BaZr(AsO4)2 (C2/m) was studied in DFT-r2SCAN, where its mean atomic volume equals 16.1 Å^3/atom.
Within PBE0, MgZn<sub>3</sub>Ti<sub>2</sub>O<sub>8</sub> (C2/c) is found to have a calculated band gap of 4.35 eV.
K<sub>3</sub>SbO<sub>3</sub> (R3m) was studied in r2SCAN+rVV10, where its magnetic moment per atom equals 0.00 Bohr magnetons per atom.
Rb<sub>4</sub>Ag<sub>3</sub>Sn<sub>14</sub>Sb<sub>6</sub> (Pm-3) (spin polarization neglected) was studied in r2SCAN+rVV10, where its mean atomic volume equals 33.5 Å^3/atom.
Within Boltzmann equation in PET-MAD (on a structure that the potential relaxed and DFT didn't), Rb<sub>2</sub>LiSbTe<sub>4</sub> (I-42m) (temperature: 300) is found to have an average phonon thermal conductivity at room temperature from Boltzmann transport with an ML potential of 0.50 W/(m K), a largest principal value of the lattice thermal conductivity tensor at room temperature (machine learning interatomic potential, phonon BTE) of 0.50 W/(m K), a phonon thermal conductivity κ<sub>ph</sub> in the direction where it is lowest, from the Boltzmann equation with an ML potential at room temperature of 0.40 W/(m K), a κ<sub>L</sub>,max/κ<sub>L</sub>,min at room temperature (MLIP, BTE) of 1.18, a direction-averaged LTC in the isotopically pure limit at room temperature (MLP-based phonon BTE) of 0.50 W/(m K) and a mean relative phonon linewidth at room temperature (BTE, machine-learning potential) of 6.3 %.
Within DFT-r2SCAN, SrGa<sub>2</sub>Ge<sub>2</sub> (P-3m1) is found to have a density of 5.33 g/cm³, an E<sub>compound</sub> − E<sub>competing</sub> phases of 36 meV atom⁻¹, an atomization energy per atom of 3.44 eV/atom and a total DOS at the Fermi energy of 0.14 per eV per atom.
Within DFT-r2SCAN, Th<sub>2</sub>AsS (P6<sub>3</sub>/mmc) is found to have an electrical resistivity of a square nanowire 8 nm wide at room temperature (r2SCAN) of 32.9 μΩ·cm.
Within r2SCAN, averaged at 300 K, tetragonal SiS<sub>2</sub> (I-42d) is found to have an average effective mass of holes of 1.39 m₀.